Simulation summary

| crystal | space group | case | functional | result |
|---|---|---|---|---|
| monoclinic ZrO2 | P21/c | Y on Zr's site next to a vacancy of O, charge 0, spin 1/2, on the O site with 3 Zr at a mean 2.09 Å, about C1 symmetry | HSE06 hybrid DFT | N↑ − N↓ summed over all O atoms 0.30 electrons; N↑ − N↓ summed over all Y atoms 0.14 electrons; N↑ − N↓ summed over all Zr atoms 0.56 electrons |
| wurtzite ZnO | P63mc | Te on O's site, charge +1, spin 1/2, about C1 symmetry | HSE06 hybrid DFT | N↑ − N↓ summed over all O atoms 0.34 electrons; N↑ − N↓ summed over all Te atoms 0.52 electrons; N↑ − N↓ summed over all Zn atoms 0.14 electrons |